[LDA] tetragonal ordered CdS0.5Se0.5 (P4/nmm), (100) slab, 6.0 Å film (remark: doubtful: it includes the strain energy of another functional's geometry): surface formation energy = 0.85 J m⁻²